Computed values

* monoclinic RhTiCoSe$_4$(0 1 0) [Cm], 7.0 Å thick layer: PBEsol magnetization M 0.0 Bohr magnetons per atom
* tetragonal TaSmNaKO$_5$(1 0 0) [P4/nmm], 11.3 Å thick layer: r2SCAN magnetization M 0.6 Bohr magnetons per atom
* rhombohedral potassium hexafluoroiridate(V) [R$\bar{3}$m], (11$\bar{2}$0) face, 7.6 Å thick layer: r2SCAN+rVV10 magnetization M 0.2 Bohr magnetons per atom
* RbMgCrBr6 [P312], (11-20) surface, 13.3 Å film: PBEsol magnetization M 0.3 Bohr magnetons per atom